According to r²SCAN, an In atom (neighbours O at 2.16, 2.22, 2.27, 2.32 and 2.49 Å; H at 1.78 Å; nearest metal Zn at 3.15 Å; 1.78 Å from the defect) at two interstitial H from a split H2 (charge 0; as one H on metal and a hydroxyl; the metals nearest to either H are In at 1.8 Å, In at 2.6 Å, In at 2.6 Å, In at 2.6 Å and In at 2.7 Å) in In-Ga-Zn oxide (amorphous, 4:1:1 metal atomic ratio) (remark: such values missed their lab check, which had only other elements; a learned potential made the glass) has a ¹¹⁵In NMR quadrupolar coupling parameter C_Q of -352 MHz and a η$_Q$ of 0.35.
According to PBE0-D3(BJ)/SMD//B3LYP-D4 with no outer waters, the aqueous conversion of [Fe(C7H4O3)(H2O)4]⁺ (octahedral, sextet, ligand bound by 1 carboxyl O and 1 phenolic O) to [Fe(C7H5O3)(OH)(H2O)4]⁺ (octahedral, sextet, ligand bound by 1 carboxyl O, protonated at phenolic O) (balanced by liquid water; ligand, in any protonation state: salicylate) (remark: not checked against measurements) has a ΔG° at 25 °C of 16.3 kJ/mol.
At the RPBE on rescaled r²SCAN geometries level, a free-standing 1.5 nm diameter [100] nanowire of Os$_2$Al$_3$ (I4/mmm) (40-atom Al$_{24}$Os$_{16}$ repeat unit) (remark: not checked against measurements) shows an E − E$_{bulk}$ per atom at 0 K of 0.478 eV/atom and an excess energy normalized by the nominal surface area at 0 K of 2.05 J m-2.
At the r²SCAN+rVV10 level, a Ga dangling bond (backed by three N) near the interface of SiO2 on the polar faces of GaN (0.7 Å into the GaN from interface 1, the Ga face, (0001), of GaN against SiO2, total charge 0, reaction: Ga• + HCl → Ga-Cl + H) (remark: one path at one site in one model; the released atom ends up bonded, not free; an end point may not be fully relaxed; the climb out of an intermediate well exceeds this barrier; more than one step, with one saddle converged; not checked against measurements) shows an activation energy for the reverse reaction, E$_a$,r of 0.27 eV.